First-principles data

[r²SCAN] ZrSe in I41md, (001) surface: surface energy per unit area = 1.42 J/m^2
[r²SCAN] MgZn2O3(20-21) surface in P61, No. 169 (remark: may be polar): surface energy per unit area = 1.56 J/m^2
[r²SCAN] TiSbTe(011) surface in Immm, No. 71: surface energy per unit area = 0.40 J/m^2
[r²SCAN] Ba2YF7(20-1) surface in C2/c, No. 15: surface energy per unit area = 0.60 J/m^2
[r²SCAN] BaTbCuSeS2(012) surface in Pnma, No. 62: surface energy per unit area = 0.63 J/m^2
[r²SCAN] RbTlTi2O5(110) surface in Cm, No. 8: surface energy per unit area = 0.52 J/m^2
[r²SCAN] Cs2NaGdHF5 in I4mm, (100) surface: surface energy per unit area = 0.36 J/m^2
[r²SCAN] Li5Au6Al in P2/m, (121) surface: surface energy per unit area = 0.79 J/m^2